{"compound": "Ruddlesden-Popper Ba2ZrO4", "space_group": "I4/mmm", "system": "+3% uniaxial strain along [001]", "method": "GGA-PBEsol", "50th-percentile optical transition energy [eV]": 7.938, "total energy per atom referenced to zero strain [meV/atom]": 6.853, "tension-positive uniaxial stress [GPa]": 4.431}
{"compound": "2H-WTe2", "space_group": "P63/mmc", "system": "at 2 GPa", "method": "TM", "50th-percentile optical transition energy [eV]": 3.405}
{"compound": "HfZrSi2C4", "space_group": "P3m1", "system": "+3% biaxial strain in the (0001) plane", "method": "r²SCAN", "50th-percentile optical transition energy [eV]": 4.612, "total energy per atom referenced to zero strain [meV/atom]": 22.79, "mean in-plane stress (negative in compression) [GPa]": 8.839}
{"compound": "BaTiAs2O8", "space_group": "C2/m", "method": "GGA-PBEsol", "50th-percentile optical transition energy [eV]": 7.787}
{"compound": "C5N4", "space_group": "R3c", "system": "+2% biaxial strain in the (11-20) plane", "method": "HSE06+BSE", "50th-percentile optical transition energy [eV]": 10.55}
{"compound": "Zr2SOH2Br2", "space_group": "Pm", "system": "+3.6% shear strain between [100] and [010]", "method": "mTASK", "50th-percentile optical transition energy [eV]": 7.100}
{"compound": "ordered LiIn0.5Ga0.5S2", "space_group": "I-42m", "method": "GGA-PBEsol", "50th-percentile optical transition energy [eV]": 6.150}
{"compound": "GeH4", "space_group": "C2/c", "method": "r2SCAN+rVV10", "50th-percentile optical transition energy [eV]": 5.482, "energy relative to the P212121 phase [meV/atom]": 160.0}
{"compound": "CaBi2HfO6", "space_group": "R3", "system": "at 8 GPa", "method": "GGA-PBEsol", "50th-percentile optical transition energy [eV]": 6.194}
{"compound": "Sr4TaNbN2O6", "space_group": "Amm2", "method": "TASK", "50th-percentile optical transition energy [eV]": 8.075}
{"compound": "LaSeO", "space_group": "Cmce", "method": "GGA-PBEsol", "50th-percentile optical transition energy [eV]": 4.498}
{"compound": "AuCl3", "space_group": "P21/c", "method": "r2SCAN+D3(BJ)", "50th-percentile optical transition energy [eV]": 4.522}
{"compound": "SiS2", "space_group": "P-3m1", "system": "on the lattice of SiSe2", "method": "rev-vdW-DF2", "50th-percentile optical transition energy [eV]": 5.626}
{"compound": "Mg3BN3", "space_group": "P4/mmm", "system": "+2% biaxial strain in the (001) plane, other dimensions held", "method": "r²SCAN", "50th-percentile optical transition energy [eV]": 7.635, "total energy per atom referenced to zero strain [meV/atom]": 7.506, "mean in-plane stress (negative in compression) [GPa]": 5.663}
{"compound": "InGaS2Se", "space_group": "Cmc21", "method": "TASK", "50th-percentile optical transition energy [eV]": 6.929}
{"compound": "ordered Cd0.75Hg0.25S", "space_group": "Amm2", "system": "+1.5% biaxial strain in the (010) plane", "method": "HSE06+BSE", "50th-percentile optical transition energy [eV]": 4.421}
{"compound": "Rb3ScF6", "space_group": "Fm-3m", "method": "r²SCAN", "50th-percentile optical transition energy [eV]": 16.52}
{"compound": "RhBiSe", "space_group": "P213", "method": "GGA-PBEsol", "50th-percentile optical transition energy [eV]": 1.768}
{"compound": "CdGeMg2O4", "space_group": "Pmm2", "system": "on the lattice of CdSnMg2O4", "method": "HSE06+BSE", "50th-percentile optical transition energy [eV]": 4.226}
{"compound": "AlB2N2As", "space_group": "P3m1", "method": "rSCAN", "50th-percentile optical transition energy [eV]": 7.718}
{"compound": "NaCdF3", "space_group": "Pm-3m", "method": "DFT-LDA", "50th-percentile optical transition energy [eV]": 10.29}
{"compound": "LiCu3ZrTe4", "space_group": "P-43m", "system": "+2.4% shear strain between [001] and [110]", "method": "r²SCAN", "50th-percentile optical transition energy [eV]": 4.168, "total energy per atom referenced to zero strain [meV/atom]": 0.798, "shear stress τ [GPa]": 0.421}
{"compound": "CSe", "space_group": "Pnma", "system": "at 0.5 GPa", "method": "mBJ", "50th-percentile optical transition energy [eV]": 5.457}
{"compound": "Ga2AlB2N5", "space_group": "Imm2", "method": "mBJ", "50th-percentile optical transition energy [eV]": 10.57}
{"compound": "MgZrO3", "space_group": "Amm2", "method": "GGA-PBEsol", "50th-percentile optical transition energy [eV]": 7.733}
{"compound": "PdTeO3", "space_group": "P21/m", "system": "+2% biaxial strain in the (001) plane", "method": "r²SCAN", "50th-percentile optical transition energy [eV]": 5.387}
{"compound": "Ruddlesden-Popper Ba2SnO4", "space_group": "I4/mmm", "system": "+1% uniaxial strain along [110]", "method": "r²SCAN", "50th-percentile optical transition energy [eV]": 8.960, "total energy per atom referenced to zero strain [meV/atom]": 0.680, "tension-positive uniaxial stress [GPa]": 1.576}
{"compound": "ordered Ba0.5Ca0.5Al2O4", "space_group": "Pm", "method": "EV93", "50th-percentile optical transition energy [eV]": 11.72}
{"compound": "Cu4TeSeS6", "space_group": "P1", "method": "r²SCAN", "50th-percentile optical transition energy [eV]": 2.928}
{"compound": "BaBi2PdO5", "space_group": "P4/mbm", "method": "GGA-PBEsol", "50th-percentile optical transition energy [eV]": 4.309}
{"compound": "Ba3ZnAs2O", "space_group": "P4/mmm", "system": "at 2 GPa", "method": "GGA-PBEsol", "50th-percentile optical transition energy [eV]": 3.326}
{"compound": "Fr2NiH4", "space_group": "I4/mmm", "system": "at 4.5 GPa", "method": "GGA-PBEsol", "50th-percentile optical transition energy [eV]": 6.535}